Simulation summary

r2SCAN with HSE06 band edges gives the gallium self-interstitial in defect chalcopyrite zinc gallium sulfide a no. of unpaired e⁻ (charge +3) of 0.00, a no. of unpaired e⁻ (charge +1) of 0.00, a no. of unpaired e⁻ (charge 0) of 1 and a no. of unpaired e⁻ (charge -1) of 0.00.
r2SCAN+rVV10 with HSE06 band edges predicts that a hydrogen interstitial in CuHgSeBr [Pmma, No. 51] has a no. of unpaired e⁻ (charge +1) of 0.00, a no. of unpaired e⁻ (charge 0) of 1 and a no. of unpaired e⁻ (charge -1) of 0.00.
r2SCAN+rVV10 with HSE06 band edges gives an indium-for-cadmium substitution in AgCdAlTe3 [Cm, No. 8] a no. of unpaired e⁻ (charge +1) of 0.00, a no. of unpaired e⁻ (charge 0) of 1 and a no. of unpaired e⁻ (charge -1) of 0.00.
r2SCAN with HSE06 band edges predicts that S vacancy in Ag2Ga2TeS3 [C2] (site 4c at 0.25 0.71 0.7) (remark: further charges may be stable) has a no. of unpaired e⁻ (charge +2) of 0.00, a no. of unpaired e⁻ (charge 0) of 0.00, a no. of unpaired e⁻ (charge -1) of 1 and a no. of unpaired e⁻ (charge -2) of 0.00.
r2SCAN with HSE06 band edges predicts that In vacancy in Li4InAsO6 [C2] (remark: further charges may be stable) has a no. of unpaired e⁻ (charge +2) of 1, a no. of unpaired e⁻ (charge +1) of 0.00, a no. of unpaired e⁻ (charge -2) of 1 and a no. of unpaired e⁻ (charge -3) of 0.00.
r2SCAN with HSE06 band edges gives a germanium-for-phosphorus substitution in calcium monophosphide [P-62m, No. 189] (4h position, fractional coordinates 1/3, 2/3, 0.2) a no. of unpaired e⁻ (charge +1) of 2, a no. of unpaired e⁻ (charge 0) of 1 and a no. of unpaired e⁻ (charge -1) of 0.00.
r2SCAN with HSE06 band edges predicts that a tin-for-indium substitution in YIn3S6 [P21/m, No. 11] (2e Wyckoff site, (x, y, z) = (0.98, 0.25, 0.7)) has a no. of unpaired e⁻ (charge +1) of 0.00, a no. of unpaired e⁻ (charge 0) of 1 and a no. of unpaired e⁻ (charge -1) of 0.00.
r2SCAN+rVV10 with HSE06 band edges gives a nitrogen-for-sulfur substitution in CsCuS4 [P212121, No. 19] (Wyckoff site 4a, x = 0.15, y = 0.36, z = 0.85) a no. of unpaired e⁻ (charge +1) of 0.00, a no. of unpaired e⁻ (charge 0) of 1 and a no. of unpaired e⁻ (charge -1) of 0.00.